{"formula": "CdZn2O3", "sg": "Cc", "xc": "DFT-r2SCAN", "elastic stiffness C11 [GPa]": 191, "elastic stiffness C12 [GPa]": 116, "elastic stiffness C13 [GPa]": 96.4, "elastic stiffness C22 [GPa]": 193, "elastic stiffness C23 [GPa]": 101, "elastic stiffness C33 [GPa]": 192}
{"formula": "BaNb2O6", "sg": "P-31m", "xc": "DFT-r2SCAN", "elastic stiffness C11 [GPa]": 216, "elastic stiffness C12 [GPa]": 123, "elastic stiffness C13 [GPa]": 48.7, "elastic stiffness C33 [GPa]": 91.4, "elastic stiffness C44 [GPa]": 29.4, "elastic stiffness C15 [GPa]": 17.6}